Computed values

| crystal | symmetry | case | theory | remark | result |
|---|---|---|---|---|---|
| RbNaLi2S2 | P4mm | - | r²SCAN+D3(BJ) | - | volume 21.3 Å³ per atom |
| Sc₂GeO | P6₃/mmc, #194 | - | HSE06 | - | calculated band gap 0.00 eV |
| NiAs-type scandium monotelluride | - | biaxial ε∥ = -1%, (112̄0) plane | LDA | - | volume 23.7 Å³ per atom |
| RuLa₂NaO₆ | C2/m, #12 | - | HSEsol | not the ground state; doubtful | mean electron effective mass 1.36 electron masses |
| Al₂GaSb₃ | Imm2, #44 | - | r²SCAN+SOC | - | volume 29.3 Å³ per atom |
| PbGe₃ | I4̄2d, #122 | - | r2SCAN | - | volume 27.0 Å³ per atom |
| ordered Cs₀.₈K₀.₂F | I4, #79 | - | optB88-vdW | - | mean electron effective mass 0.43 electron masses |
| In4N2PAs | Pm | +2.25% shear strain between [010] and [001] | PET-OMAD-S (machine-learned potential) | - | energy relative to the unstrained cell 1.071 meV/atom; shear stress 0.713 GPa |
| CdZnSi2SbP3 | P1 | at 6 GPa | MACE-MPA-0 (machine-learned potential) | - | lowest optical phonon at the zone centre (negative if imaginary) 51.00 cm⁻¹ |
| AlCdSbSe | R3m, #160 | biaxial ε∥ = -1%, (0001) plane | MACE-MPA-0+D3(BJ) (machine-learned potential) | - | lowest optical phonon at the zone centre (negative if imaginary) 34.36 cm⁻¹ |
| ordered Mg₀.₂Hg₀.₈S₀.₂Se₀.₂Te₀.₆ | Cm, #8 | - | r2SCAN | - | volume 31.4 Å³ per atom |
| ScCuTe₂ | I4̄2d, #122 | - | HSE06 | - | mean electron effective mass 1.12 electron masses |